With r2SCAN with half a core hole, we obtain for an O atom (neighbours Ga at 1.91 Å (which has 5 O), In at 2.16 Å (5 O), In at 2.17 Å (5 O), In at 2.22 Å (6 O)) in amorphous InGaZnO4 (defect-free, quenched sample 4, 1 eV broadening, energy scale calibrated to ZnO's measured peak) (remark: such values missed their lab check; a learned potential made the glass) an onset energy of the oxygen K-edge NEXAFS spectrum at the 0.25 Mb level of 532.06 eV, a center of mass of the O K-edge XAS spectrum between 528 and 548 eV of 538.81 eV, an O K-edge XANES peak energy (peak 1 of 4) of 534.3 eV, a photon energy of O K-edge absorption peak 2 of 4 of 537.5 eV, an energy position of peak 3 of 4 in the O K-edge absorption spectrum of 541.1 eV and a position of the 4th of 4 absorption peaks at the O K edge of 546.0 eV.